## single silicon vacancy near the boundary between SiO2 and (001) Si0.75Ge0.25 epitaxially strained to Si, 3.3 Å deep in Si0.75Ge0.25 from interface 2, site coordinated by 1 Ge and 3 Si
DFT-r2SCAN results
remark: one site in one model; a metastable level in HSE06; the defect moves or rebonds away from this site; a nearby site is lower; a lower state of another sort isn't counted; not converged with the cell's size; the same calculation in HSE06 missed its lab check
transition level above valence band of Si0.75Ge0.25 (+2/+1): 0.00 eV